Calculated properties

| crystal | symmetry | functional | remark | formation energy [eV/atom] |
|---|---|---|---|---|
| Ni2CuAg | Amm2 | PBEsol | - | 0.18 |
| TaTi2RuO8 | Pmmm, No. 47 | r²SCAN | - | -2.73 |
| CuVAsO6 | Cc | r2SCAN+rVV10 | doubtful: it includes the strain energy of another functional's geometry | -1.62 |
| Ag3Au3Sn2 | Pm, No. 6 | PET-OMat-S (machine-learned potential) | - | -0.08 |